Calculated properties

4H-Br2Cd | r2SCAN+rVV10 | theoretical density: 5.24 g/cm^3 | E_compound − E_competing phases: -110 meV per atom | energy of cohesion: 2.48 eV/atom; vs lab value: Br2Cd (R-3m): density 5.19 g/cm³ (298 K), cohesive energy 2.27 eV per atom
As3K3Sr2 (I-42m, no. 121) | r2SCAN+rVV10 | theoretical density: 3.38 g/cm^3 | E_compound − E_competing phases: 70 meV per atom | energy of cohesion: 2.82 eV/atom